chalcopyrite CuBSe2 was studied in r²SCAN+rVV10, averaged at 300 K, where its mean hole mass equals 0.56 mₑ.
GeMoAsTe2 in P-3m1 was studied in r²SCAN, averaged at 300 K, where its mean hole mass equals 2.02 mₑ.